Computed values

compound	symmetry	system	method	remark	result
Ga_Hf defect near the interface between amorphous HfO2 and the amorphous InGaZn4O7 beneath it	-	a-HfO2 side, 3.8 Å from interface 1, site with 7 O nearest neighbors	HISS	one site in one model; a metastable level in HSE06; includes a wider rearrangement of the stack; involves a charge at which the stack's own anions bond to each other; not converged with the cell's size; its depth differs with its charge; the same calculation in HSE06 missed its lab check	defect level (+1/0) above E_V of a-InGaZn4O7 2.63 eV
reaction Ir(MeCp)(cod)* → Ir(cyclo[C(CH2)CHCHCHCH])(cod)* + H* on Ir(211) precovered with 7.7 O per nm²	-	1.82 nm² cell, cod: 1,5-cyclooctadiene	harmonic transition-state theory on rev-vdW-DF2	this method missed its lab check on clean surfaces' barriers; an adsorbed state may be short-lived; may be too fast, as any rise to the separated fragments isn't counted	decadic logarithm of the forward rate coefficient in s⁻¹ at 200 °C 0.9; decadic logarithm of the forward rate coefficient in s⁻¹ at 300 °C 2.6; decadic logarithm of the forward rate coefficient in s⁻¹ at 400 °C 3.8
β-Si3N4(0001) with 6.0 NH2 and 6.0 NH per nm²	-	reaction N-H* + BEt3 → N-BEt2* + C2H6 (first ligand exchange), 1.50 nm² cell	r2SCAN+rVV10	-	TS bond length of the new H-C bond 1.39 Å; TS bond length of the new B-N bond 1.62 Å; TS bond length of the scissile N-H bond 1.33 Å; TS bond length of the scissile B-C bond 1.88 Å; lower limit on ν_i of the TS imaginary mode 1325 1/cm
loss of one Cl atom from adsorbed Al(CH3)Cl2 to the surface, forming Al(CH3)Cl* and Cl*, on Al-terminated NiAl(100)	-	-	RPBE//rev-vdW-DF2	this method puts whole depositions too far uphill	ΔE_rxn (species adsorbed separately) -0.02 eV
clean Mo(110) surface	-	band of the C-C stretch of C bonded to three C and Mo (mixed with the bend of CH bonded to two C and three Mo; one mode per cell) at the reacting site after the step Pt(MeCp)Me3 → Pt(MeCp)Me2* + Me*, slab model with a cell area of 1.1 nm²	r2SCAN+rVV10	other bonds also changed, which the equation doesn't show; the product may have lower forms	d_avg of the bonds involved in the stretching mode 1.497 Å; Cartesian force constant of the bonded pair projected onto the bond axis 15.0 eV/Å²; proportion of the band due to the named motion 29 %
non-crystalline In–Ga–Zn oxide with [In]:[Ga]:[Zn] = 3:2:1	-	Ga atom (bonded to 4 O; 3.29 Å from the defect) at interstitial H (charge -1; as a hydroxyl; nearest metals Ga at 2.4 Å, Ga at 2.5 Å, In at 2.6 Å, In at 2.9 Å and Ga at 3.3 Å)	LAK on r2SCAN geometries	such values missed their lab check; a learned potential made the glass; metals trap two of the electrons, and in HSE06 such forms are almost never as stable as charge +1	⁷¹Ga quadrupolar coupling constant C_Q -9.3 MHz
cyclo[CH2CH2CH2CH2CH2CH2CH2CH]_ads → cyclo[CH2CH2CH2CH2CH2CH2CHCH]_ads + H_ads at the rhodium (100) surface	-	-	harmonic transition-state theory on optB88-vdW//rev-vdW-DF2	the same calculation in rev-vdW-DF2 missed its lab check on barriers	decadic logarithm of the forward rate coefficient in s⁻¹ at 200 °C 10.6; decadic logarithm of the forward rate coefficient in s⁻¹ at 300 °C 11.0; decadic logarithm of the forward rate coefficient in s⁻¹ at 400 °C 11.3; log10 of the reverse rate coefficient in s⁻¹ per surface site at 300 °C, for unit coverages of the reacting species 5.6
C1 Ta1	No. 225	vacancy-assisted Os migration, Ta sublattice, paired with V_Ta, rich limits at the elemental references or the onset of spontaneous vacancy formation, other compounds not considered	r2SCAN meta-GGA	this method missed its lab check; diffusion in real samples may be far faster	activation energy of diffusion with equilibrium vacancies, Ta-rich 7.00 eV; activation energy of diffusion with equilibrium vacancies, C-rich 6.37 eV
ZrO2:(Ba,Nb) in the polar Pca2₁ phase, on 6.25% and 12.5% of cation sites respectively	-	stress-free, one Zr26Nb4Ba2O64 SQS, monodomain, 1 = long axis, 3 = polarization direction with fluorite as the nonpolar reference	HSE06 hybrid DFT	not checked against measurements	piezoelectric strain coefficient d33 -5.2 pm/V; piezoelectric strain coefficient d31 -18.9 pm/V; piezoelectric strain coefficient d32 -5.2 pm/V; piezoelectric strain coefficient d15 -10.1 pm/V; piezoelectric strain coefficient d24 4.5 pm/V; film piezoelectric modulus d33,f under substrate clamping, along c -8.42 pm/V
free-standing fluorite-type CeO2 (Fm-3m) nanosheet with (111) faces and 5 cation layers	-	5 HF adsorbed on each surface per 51 Å² cell	r2SCAN+rVV10	not checked against measurements	average bond length of surface F bonded to 1 cation 2.24 Å; mean net atomic charge from Bader analysis for surface fluorine bound to 1 cation -0.74 e; average metal–fluorine bond distance for surface F bonded to 3 cations 2.37 Å; average Bader charge of 3-fold coordinated surface F -0.75 e; average metal–oxygen bond distance for surface O bonded to 3 cations 2.24 Å; average Bader charge of 3-fold coordinated surface O -1.11 e
Cd1 Te1	-	Ir substitutional on Cd	DD-RSH-CAM	-	zero-phonon line energy E_ZPL for capture of a hole by the defect with charge -1 1.68 eV; reorganisation energy λ for hole capture by a centre of charge -1 0.30 eV; mean phonon energy ħω for hole capture at q = -1 12 meV; lower limit of the Huang-Rhys parameter for hole capture at q = -1 25.5; classical barrier ΔE_b for non-radiative hole capture in the -1 charge state 1.62 eV; emission maximum assuming radiative hole capture by a center of charge -1 1.39 eV
cubic In2O3	-	Ga substitutional on In paired with a C substitutional on O, charge +4, C1 symmetry, local vibrational mode: the 2nd highest of 3 found about its light atoms	HSE06 at r2SCAN's lattice	its lab check passed, but had no case like this; the defect has a further local mode, which wasn't calculated	harmonic wavenumber ν̃ 1443 1/cm
B2 Ta1	No. 191	bound Cl–vacancy pair, with the vacancy on the B site,, chlorine with 1 B in its first coordination shell	PBEsol on rescaled r2SCAN geometries	not checked against measurements; the real crystal is probably full of vacancies, unlike this ideal one; the small cell strains the interstitial, raising its energy	interstitial Cl–vacancy binding energy without zero-point correction (positive = attractive) 2.52 eV; energy released when the vacancy captures an interstitial Cl atom (positive if exothermic, with r²SCAN zero-point correction) 2.55 eV
Al2 Cu1	No. 140	C16 phase, under uniaxial tensile stress along [001]	r2SCAN meta-GGA	-	true stress at 7.5% tensile strain 6.87 GPa
aqueous cleavage of the Si-C bond of SiF3-CH2SiH3 (a cluster model of SiC or SiCO) by water (helped by ethylenediamine)	-	3 additional explicit H₂O, etchant at 1 mol L⁻¹, associative reaction path	ωB97M-V/SMD//B3LYP-D4	this method missed its lab check; the change with temperature is unreliable	Gibbs energy of activation at 80 °C taken as the largest increase from the reactants or any preceding minimum 135.4 kJ mol⁻¹; log10 k (Eyring, per bond, k in s⁻¹, 80 °C, 1 M etchant) -7.2
the aqueous conversion of [TiF(OH)2(H2O)3] (octahedral, doublet) to [TiF(OH)2(H2O)2] (trigonal bipyramidal, doublet)	-	balanced by liquid water	r2SCAN-D4/SMD//B3LYP-D4 with no outer waters	not checked against measurements	ΔG⦵ at 25 °C 2.2 kJ mol⁻¹
amorphous In-Ga oxide (In:Ga = 3:1)	-	Ga atom (bonded to 5 O; 3.61 Å from the defect) at an O vacancy (charge 0; the missing O was bonded to 3 In; nearest metals In at 1.6 Å, In at 2.2 Å, In at 2.6 Å, In at 2.8 Å and Ga at 3.0 Å)	r2SCAN meta-GGA	not checked against measurements; a learned potential made the glass; with the core hole its sign may differ	Ga 1s binding energy shift without final-state effects, relative to the Ga average in the defect-free film 0.02 eV; Ga 1s binding energy shift in the initial-state approximation, relative to the same atom without the defect -0.05 eV
polar orthorhombic (Pca21) ZrO2 with Sc on 12.5% of the cation sites and Mo on 6.25% of the cation sites	-	stress-free, one quasi-random Zr26Sc4Mo2O64 cell, uniform polarization reversal with oxygen crossing the cation planes, through Pbcm	DFT-LDA	not checked against measurements	transition-state energy for polarization switching, relative to the initial polar state 137.2 meV per formula unit; energy of the switched state relative to the initial state, with the dopant sites unchanged -0.9 meV per formula unit; c-axis spontaneous polarization, half the polarization change on switching 69.8 μC/cm²
α-quartz SiO2	No. 154	Ag substitutional on Si, total magnetic moment 1 μB for q = 0 and 0 μB for q = -1	r2SCAN meta-GGA	a lower electronic state was found; from an extrapolated curve; such barriers missed their lab check, and real ones can be far lower	hole capture barrier E_b (classical, CCD, initial charge state q = -1) 0.32 eV
[AsO3(C2H3O2)]²⁻(aq)	-	tetrahedral, singlet, ligand bound by 1 carboxyl O; ligand, in any protonation state: acetate	B3LYP-D4/C-PCM with 12 explicit outer waters	-	average As–O bond distance for coordinated carboxy groups 1.853 Å; d_avg(As=O) 1.678 Å; count of donated hydrogen bonds to outer-sphere water 0.00; n_HB accepted from outer-shell waters 9
amorphous In-Zn oxide (In:Zn = 1:1)	-	H atom (neighbours Zn at 1.65 Å (which has 3 O), In at 1.82 Å (4 O); nearest O at 2.72 and 2.91 Å) at an O vacancy holding one H (charge +1; as H on metal; the missing O was bonded to 1 In and 2 Zn; nearest metals Zn at 1.8 Å, In at 2.1 Å, Zn at 2.4 Å, Zn at 3.4 Å and Zn at 3.5 Å)	LAK on r2SCAN geometries	such values missed their lab check, which had only other elements; a learned potential made the glass; the structure isn't a minimum in HSE06	²H C_Q 0.064 MHz; EFG tensor asymmetry 0.53
Cu2O	Pn-3m	Mg on Cu's site next to Mg on Cu's site, charge +2, atom: Mg with 4 O at 1.94 to 2.12 Å, part of the defect	r2SCAN meta-GGA	-	ground-state Bader charge of Mg 1.68 e
zinc-doped ZrO2 in the polar Pca2_1 phase, Zn on 3.12% of cation sites with compensating V_O on 1.56% of O sites	-	uniform switching with polar-spacer interchange, (001) film, ε_biax = +2%, one quasirandom Zr31ZnO63 cell	DFT-LDA	the same calculation in r2SCAN+rVV10 missed its lab check; real films switch at far lower fields	intrinsic E_c from the steepest slope of the path (forward) 35.1 MV/cm; intrinsic E_c from the steepest slope of the path (backward) 34.7 MV/cm
cleavage of the Ti–O bond by aqueous OH⁻ in the Ti(OH)3-OTi(OH)3 cluster model of TiO2	-	no explicit water beyond the model, etchant concentration 1 mol·L⁻¹, hydrolysis mechanism	PBE0-D3(BJ)/SMD//B3LYP-D4	this method missed its lab check; the change with temperature is unreliable; the metal has fewer neighbors than in many solids, so may react far more easily than its film; the metal may hold too few waters; with so few waters the barrier may be far off; ωB97M-V's barriers on metals are below measured ones; forms with a further bridge, which can be much lower, were left out	log10 k (Eyring, per bond, k in s⁻¹, 80 °C, 1 M etchant) 7.2
near-interface Si DB (three Si back bonds) with extra Cl in Al2O3/Si(001)	-	0.6 Å from the bottom Al2O3/Si(001) interface (interface 2), on the Si side	HISS	one site in one model; shallow levels aren't counted; a lower structure may be missing	stable charge state throughout the Si band gap 0.00 e
bare 4H-SiC(11-20)	-	C atom (in C2H5O; bonded to 2 H, O and C) of reacted EtOH (split into C2H5O (on Si) and H (on C)), at a coverage of 0.93/nm²	PBEsol ΔSCF on r2SCAN+rVV10 geometries	other products may be lower	C 1s core ionization energy (relative to the vacuum level of the surface with no adsorbate, calibrated using one experimental peak) 291.10 eV; XPS chemical shift of C 1s from the substrate component 3.00 eV
gaseous RhI4	-	name: rhodium tetraiodide	binary-encounter-Bethe (BEB) theory on G0W0 levels//ωB97X-D3(BJ)	not checked against measurements	total cross section for ionization by electron impact at 70 eV 27.8 Å²; total cross section for ionization by electron impact at 100 eV 25.7 Å²; total cross section for ionization by electron impact at 200 eV 19.1 Å²; total cross section for ionization by electron impact at 500 eV 10.7 Å²; total cross section for ionization by electron impact at 1000 eV 6.33 Å²
amorphous Si2N2O with NH2 (1.7 nm⁻²), OH (3.4 nm⁻²) and NH (3.4 nm⁻²), after adsorption of HCl at 6.8 nm⁻²	-	reaction HCl(g) → HCl(surface, split or whole), in-plane supercell area: 1.18 nm2	rev-vdW-DF2//r2SCAN+rVV10	not checked against measurements; a rebuilt layer, which a real surface needn't reach; its edge-sharing tetrahedra may be unusually reactive; one patch of a glass that a learned potential made; the starting surface has a lower form	avg. reaction energy, zero to current coverage -1.06 eV; mean ΔE_rxn from 5.1 nm⁻² up to this coverage -0.75 eV
rearranged form of fluorinated wurtzite ZnO(10-10), with F	-	recoil ejection of F from the surface, PKA: outermost F, 2 F-Zn bonds to the surface, polar angle 25° from the outward normal, random unblocked azimuth, 1.34 nm² cell, 0 K	r2SCAN molecular dynamics	not checked against measurements	estimated asymptotic outward kinetic energy of F for an initial recoil energy of 6.659 eV 0.11 eV; estimated asymptotic outward kinetic energy of F for an initial recoil energy of 7.242 eV 0.59 eV; estimated asymptotic outward kinetic energy of F for an initial recoil energy of 8.918 eV 1.93 eV
Ni	No. 225	I at an interstitial site, ferromagnetic, other low-energy site, I kicks out a host Ni atom and occupies its site, I coordinated by 12 Ni, host Ni displaced off lattice sites, 0.36 Å from the nearest ideal Ni site	RPBE	-	shortest iodine-nickel distance 2.32 Å
wurtzite GaN co-doped with Be (4.17% of cation sites) and Si (4.17% of cation sites)	-	zero stress, one Ga44Be2Si2N48 SQS supercell, coherent switching path through the planar layered-hexagonal structure	r2SCAN meta-GGA	not checked against measurements	transition-state energy for polarization switching, relative to the initial polar state 488.8 meV per formula unit; energy of the switched state relative to the initial state, with the dopant sites unchanged -1.2 meV per formula unit; c-axis spontaneous polarization, half the polarization change on switching 135.4 μC/cm²
Al2O3 (amorphous, 7.2 surface F per nm²)	-	intact adsorbed Cl2, at a coverage of 0.90/nm²	r2SCAN on r2SCAN+rVV10 geometries	one small patch, and a learned potential made the glass; the surface is metastable, as it has a lower form	change in vacuum level on adsorption (after minus before) -0.28 eV